Calculated properties

Task: estimate the r²SCAN result for the (20$\bar{2}$1) surface of HfNi$_{2}$Sb in P6$_{3}$/mmc (non-spin-polarized) (remark: perhaps lowered by a distortion).
Answer: surface energy 0.77 J/m2